## ordered In₀.₁₂₅Ga₀.₈₇₅Se₀.₇₅S₀.₂₅ (#156), +2% [112̄0] uniaxial strain, lateral dimensions fixed
HSE06+D3(BJ) results
theoretical bandgap energy: 1.6 eV

## BeCuGaSe₃ (#8)
DFT-HSE06 results
theoretical bandgap energy: 1.8 eV

## BaCu2As2 (P4/nmm)
DFT-PBEsol results
theoretical bandgap energy: 0.0 eV

## Ga4AlBN2As4 (Cm)
HSEsol results
theoretical bandgap energy: 0.0 eV

## K₃LuV₂O₈ (#164)
DFT-HSE06 results
theoretical bandgap energy: 5.1 eV

## In₆N₃PAs₂ (#157)
r2SCAN+D3(BJ)+SOC results
theoretical bandgap energy: 0.0 eV

## Ba2SrCaS4 (P2/m)
DFT-PBEsol results
theoretical bandgap energy: 2.0 eV

## ordered YSc₀.₅In₀.₅N₂ (#65), under uniaxial strain of -1% in the [010] direction
DFT-HSE06 results
theoretical bandgap energy: 1.9 eV